Calculated properties

PBEsol predicts that a (001) thin film of ScGaAl (about 8 Å thick (on the ordered crystal's own axes), with Cd for the outermost Ga) has a computed VBM–CBM gap of 0.00 eV. PBEsol gives the (101) surface of AgAl3 (P4/nmm) (11.3 Å film) a computed VBM–CBM gap of 0.00 eV. HISS predicts that TiVMoCo (F4̄3m) has a computed VBM–CBM gap of 0.00 eV. HSE06 gives a (100) film of SrIrNiSb2 (about 11 Å thick (on the ordered crystal's own axes), with Rh for the outermost Ir) a computed VBM–CBM gap of 0.00 eV. r²SCAN gives the VCrFe₂(110) surface (F4̄3m) (8.0 Å film) (remark: doubtful) a computed VBM–CBM gap of 0.00 eV. LDA predicts that K₂TlBr₃ (Immm) has a computed VBM–CBM gap of 3.45 eV. Experiment gives bulk BiNbO4 (phase not stated) a band gap of 2.6 eV. LDA predicts that the (010) surface of BiNbO4 (C2/c) (5.6 Å film) has a computed VBM–CBM gap of 2.75 eV. HSE06 gives the InTeS(010) surface (P2₁/c) (10.4 Å film) a computed VBM–CBM gap of 1.45 eV. r²SCAN predicts that SnSiC₄N₈ (P4̄3m) has a computed VBM–CBM gap of 4.37 eV. HSEsol+SOC gives the TaMo₅(101̄0) surface (P3̄m1) (11.6 Å film) a computed VBM–CBM gap of 0.00 eV. r2SCAN+SOC predicts that the (100) surface of CaTl2Br4 (C2/m) (18.3 Å film) has a computed VBM–CBM gap of 3.60 eV. HISS+SOC gives MoWPt4Ni3 (Cm) a computed VBM–CBM gap of 0.00 eV. HLE16 predicts that the TlNbOF₄(100) surface (C2) (4.6 Å film) has a computed VBM–CBM gap of 3.92 eV. r²SCAN gives the SrCaMgP₂(010) surface (Cmc2₁) (8.2 Å film) a computed VBM–CBM gap of 1.27 eV. r2SCAN+SOC predicts that the B₅P₂AsSb₂(010) surface (Imm2) (3.4 Å film) has a computed VBM–CBM gap of 1.28 eV. HSE06 predicts that FeOs₃In₁₂ (Amm2) has a computed VBM–CBM gap of 0.75 eV. PBEsol predicts that a (0001) thin film of Ti₆Al₂O (about 9 Å thick (on the ordered crystal's own axes), with Sn for the outermost Ti) has a computed VBM–CBM gap of 0.00 eV. LAK gives HfZr₄Al (Amm2) a computed VBM–CBM gap of 0.00 eV. PBEsol gives La4AsPSe2 (C2) a computed VBM–CBM gap of 0.00 eV. PBEsol gives the PtCuAl(112̄0) surface (P3̄m1) (8.5 Å film) a computed VBM–CBM gap of 0.00 eV. PBEsol gives HfNiGe (Pnma) a computed VBM–CBM gap of 0.00 eV. HSE06 predicts that ZnCu₄ (C2/m) has a computed VBM–CBM gap of 0.00 eV. HSE06 predicts that the VPd₅Cu₄(110) surface (P4/mmm) (8.5 Å film) has a computed VBM–CBM gap of 0.00 eV. HSEsol gives the (11-20) surface of Y3PdAg2 (P-3m1) (7.5 Å film) a computed VBM–CBM gap of 0.00 eV. HSE06 gives the (100) surface of VCuAl (P4/nmm) (7.6 Å film) a computed VBM–CBM gap of 0.00 eV. HISS predicts that Nb₂RuIr₃ (P2/m) has a computed VBM–CBM gap of 0.00 eV. r²SCAN gives Tl₂CSe₂S (Cc) a computed VBM–CBM gap of 1.63 eV. PBEsol gives Ba₃SrSb₄O₁₄ (Amm2) a computed VBM–CBM gap of 0.00 eV. evGW@r2SCAN predicts that ZnSiO3 (Pnma) has a computed VBM–CBM gap of 7.00 eV. r²SCAN predicts that the MgCd₂SSe₂(100) surface (Imm2) (12.6 Å film) has a computed VBM–CBM gap of 2.23 eV. HSE06 predicts that the Ti₂Ga₃(110) surface (P4/m) (4.4 Å film) has a computed VBM–CBM gap of 0.00 eV. HSE03 predicts that the NiAl₂(100) surface (I4/mmm) (8.0 Å film) has a computed VBM–CBM gap of 0.00 eV.